| crystal | system | theory | remark | isotropic ²⁹Si hyperfine coupling a [MHz] | axial ²⁹Si hyperfine coupling b (A∥ = a + 2b) [MHz] |
|---|---|---|---|---|---|
| silicon-I | Zr interstitial, charge +2, spin 1, about C3v symmetry, nucleus: Si with 4 Si at 2.35 to 2.36 Å, 5.97 Å from the atom with the most spin, mean of 3 alike | HSE06 | the isotropic part lacks core polarization | -5.65 | -0.29 |